Computed values

At the HSE06 + spin-orbit coupling level, electron transport in YOF [Fddd] shows a peak τ-scaled power factor σS²/τ at 300 K of 3.0 ×10¹⁰ W/(m K² s), a peak τ-scaled power factor σS²/τ at 600 K of 8.4 ×10¹⁰ W/(m K² s) and a peak τ-scaled power factor σS²/τ at 900 K of 15 ×10¹⁰ W/(m K² s).

At the r2SCAN+U level, GaCrTeO$_6$ [P4$_2$nm] (at 300 kelvin) shows a κ$_{ph}$ ∥ a of 26 W m-1 K-1, a lattice thermal conductivity along the b axis of 26 W m-1 K-1 and a lattice part of the thermal conductivity along c of 29 W m-1 K-1.